First-principles data

Within r²SCAN+U, FeSO$_4$ in Pnma (remark: without LO-TO splitting) is found to have a top optical phonon of 1208 cm-1.
Within DFT-r2SCAN, TlLaO$_3$ in P6$_3$cm (remark: without LO-TO splitting) is found to have a top optical phonon of 577 cm-1.
Within DFT-r2SCAN, TaOBr$_3$ in C2/m (remark: without LO-TO splitting) is found to have a top optical phonon of 426 cm-1.
ScGa$_7$N$_8$ in Cm was studied in r²SCANh (remark: without LO-TO splitting), where its top optical phonon equals 724 cm-1.
LiGaTiSiO$_6$ in Cm was studied in DFT-PBEsol (remark: without LO-TO splitting), where its top optical phonon equals 827 cm-1.
Bi$_2$ZrTiO$_7$ in P4$_1$ was studied in r²SCANh (remark: without LO-TO splitting), where its top optical phonon equals 836 cm-1.
Ba$_3$Sc$_2$IrO$_9$ in P$\bar{3}$m1 was studied in DFT-r2SCAN (remark: without LO-TO splitting), where its top optical phonon equals 772 cm-1.
Within DFT-r2SCAN, LaAlN$_2$ in Pna2$_1$ (remark: without LO-TO splitting) is found to have a top optical phonon of 772 cm-1.
Within DFT-r2SCAN, TlPb$_2$InSe$_4$ in Cmmm (remark: without LO-TO splitting) is found to have a top optical phonon of 157 cm-1.
CaYTa$_2$O$_3$N$_3$ in R3 was studied in DFT-HSE06 (remark: without LO-TO splitting), where its top optical phonon equals 987 cm-1.
Within DFT-HSE06, Rb$_3$As$_4$OCl$_6$F$_7$ in P1 (remark: without LO-TO splitting) is found to have a top optical phonon of 798 cm-1.
Within r²SCAN+U, TiMnGeO5 in P-1 (remark: without LO-TO splitting) is found to have a top optical phonon of 889 cm-1.